Calculated properties

At the mBJ level, Pb2ZrSnO6 (space group R3m, no. 160) shows an electron effective mass m* of 0.41 mₑ.
At the DFT (PBEsol) level, Ru (space group Fm-3m) shows a bulk modulus K of 347 GPa. Experimentally, Ru (P63/mmc) has a bulk modulus of 320.8 GPa (298 K, isothermal).
According to PBE0@PBE, GeSi3O8 (space group Cmmm) has a theoretical bandgap of 6.7 eV.
According to GLLB-SC, Ba2ZrPbO6 (space group P4/mmm, no. 123) (+3% uniaxial deformation along [001]) has an electron effective mass m* of 0.25 mₑ.
According to WC, nickel trialuminide (space group R-3m, no. 166) (+1.5% uniaxial deformation along [0001]) has a mean density of states in a window of roughly ±0.2 eV centred on E_F of 0.341 states/eV per atom and a mean Fermi velocity ⟨v_F⟩ of 6.607 10⁵ m/s.
According to CHGNet 0.3.0 (machine-learned potential), IrCoAl2 (space group P4/mmm, no. 123) (+0.8% uniaxial deformation along [100]) has a mean atomic volume of 13 A^3/atom.
According to DFT (PBEsol), ordered Cd0.5Zn0.5S (space group P-4m2, no. 115) has a mean atomic volume of 22 A^3/atom.
According to DFT-LDA, ZrVSe2Te2 (space group Pm) (+2.25% shear strain between [010] and [001]) has a theoretical bandgap of 0.0 eV.
According to PET-OMAD-S (machine-learned potential), ordered Mg0.5Zn0.5O (space group P3m1, no. 156) (-1.5% strain along the [1-100] axis, no transverse cell relaxation) has a strain-induced change in total energy of 1.612 meV/atom and an axial stress under uniaxial loading (tensile positive) of -2.907 GPa.
According to SevenNet-0 (machine-learned potential), MgPbZr2O6 (space group Pmm2, no. 25) has a formation energy per atom of -2.6 eV per atom.
At the DFT (PBE) level, ordered Hf0.5Zr0.5O2 (space group Pc, no. 7) (at p = 10 GPa) shows a hole effective mass (harmonic mean over directions) of 1.622 mₑ.
According to MACE-MPA-0 (machine-learned potential), In3Ga3N4Sb2 (space group Cm, no. 8) has a mean atomic volume of 19 A^3/atom.
According to RPBE, SnGe11 (space group P3m1, no. 156) has a formation energy per atom of 0.0 eV per atom.
At the DFT (PBEsol) level, GeSi2O6 (space group C2) (+1.2% uniaxial strain along [001]) (remark: doubtful) shows a shortest Ge–neighbor distance in the first coordination shell of 1.740 Å and a d_max from Ge to its first coordination shell of 1.744 Å.
According to GFN1-xTB (tight binding), HfSi3C4 (space group P3m1) (at 6 GPa) has a mean atomic volume of 12 A^3/atom.
According to revPBE, KNbO3 (space group Amm2) (started as Amm2) has a theoretical bandgap of 2.2 eV.